DFT results

With MACE-MPA-0 (machine-learned potential), we obtain for Rb₂K₂SnBi₂ (space group R3̄m, rhombohedral) a formation energy of -0.22 eV/atom.